Simulation summary

dolomite calcium magnesium carbonate [No. 148] by DFT-r2SCAN → crystal density 2.88 g/cm³, decomposition energy (negative if stable) -6 meV per atom, E_coh 5.93 eV per atom; vs lab value: density 2.85 g/cm³ (dolomite, specific gravity)